Computed values

compound	symmetry	expt.	theory	result
K2Pt	Fm-3m, No. 225	-	hybrid DFT (HSE06)	calculated smallest direct gap 2.37 eV
gamma-LiAlO2	-	-	hybrid DFT (HSE06)	calculated smallest direct gap 6.55 eV
RbVB2O6	Pna21, No. 33	-	hybrid DFT (HSE06)	calculated smallest direct gap 4.08 eV
MnGe3Se4	R3m, No. 160	-	hybrid DFT (HSE06)	calculated smallest direct gap 0.54 eV
Li2Si6O13	Cc	-	r2SCAN+rVV10	calculated smallest direct gap 5.92 eV
K2NiF4-type Cs2CdCl4	I4/mmm	-	hybrid DFT (HSE06)	calculated smallest direct gap 5.06 eV
TlLaSe2	Fd-3m	-	hybrid DFT (HSE06)	calculated smallest direct gap 2.46 eV; calculated Eg^SOC 1.94 eV
TlI	Fm-3m	TlI (Cmcm): band gap = 2.79 eV	hybrid DFT (HSE06)	calculated smallest direct gap 2.59 eV
MoSe2	P31m, No. 157	MoSe2 (2H, P63/mmc): smallest direct gap = 1.6 eV	hybrid DFT (HSE06)	calculated smallest direct gap 1.08 eV
BaAg2GeSe4	I222, No. 23	band gap = 1.57 eV (orthorhombic)	hybrid DFT (HSE06)	calculated smallest direct gap 0.92 eV
RbAl3Te5	Cm, No. 8	-	hybrid DFT (HSE06)	calculated smallest direct gap 1.69 eV
Na2CdSe2	I-42d, No. 122	-	hybrid DFT (HSE06)	calculated smallest direct gap 2.24 eV